{"compound": "Al2AsP", "space_group": "P-4m2", "method": "LAK", "highest Γ-point phonon frequency of the simulation cell [cm-1]": 420.8, "formation energy referenced to the F-43m phases of AlP and AlAs [meV per atom]": 9.942}
{"compound": "Ga3Al2As3Sb2(100)", "space_group": "No. 119", "system": "8.4 Å film", "method": "DFT-PBE", "valence band maximum below the vacuum level [eV]": 4.78}
{"compound": "YScN2", "system": "slab model of the (100) surface, about 8 Å thick ({110} on the underlying cubic axes), with La for the outermost Y", "method": "DFT-HSE06", "valence band maximum below the vacuum level [eV]": 2.70}
{"compound": "Co", "space_group": "Fm-3m", "system": "(311) surface, 10.4 Å film", "method": "DFT (LDA)", "near-Fermi-level density of states (DOS, window half-width ≈ 0.2 eV) [states/eV per atom]": 1.117, "spin polarisation of the electronic states near the Fermi level [%]": -71.38, "largest on-site spin moment [μ_B]": 1.839}
{"compound": "Sc2TiSiO7(010)", "space_group": "No. 8", "system": "4.4 Å film", "method": "DFT-PBEsol", "remark": "doubtful: it includes the strain energy of another functional's geometry", "surface energy [J m⁻²]": 1.47}
{"compound": "AuAgSn2", "space_group": "P-3m1", "system": "(10-10) surface, 3.7 Å film", "method": "DFT (LDA)", "near-Fermi-level density of states (DOS, window half-width ≈ 0.2 eV) [states/eV per atom]": 0.491}
{"compound": "GaAlO3", "space_group": "R3c", "system": "Hg substituting for Ga, 1 in 8", "method": "WC", "remark": "doubtful: it includes the strain energy of another functional's geometry", "substitutional energy [eV]": 5.60}
{"compound": "ZrSn2S3Se3", "space_group": "No. 8", "system": "2D slab, 1 layer", "method": "PBE0@PBE", "calculated min. direct gap [eV]": 2.378}
{"compound": "In2GaAsP2", "space_group": "No. 9", "method": "DFT-r2SCAN", "volume [Å³ per atom]": 24.6}
{"compound": "CdMnCl4", "system": "2D slab", "method": "DFT-PBE", "magnetization M [μB/atom]": 0.83}
{"compound": "Li2IrReO6", "space_group": "R-3", "system": "(11-20) surface, 10.3 Å film", "method": "DFT-PBE", "work function φ [eV]": 5.56}
{"compound": "Mo4TeS3Se4", "system": "sheet", "method": "DFT (LDA)", "remark": "doubtful: it includes the strain energy of another functional's geometry", "mixing energy relative to isostructural MoSSe and MoTeSe sheets [meV per atom]": 4.150}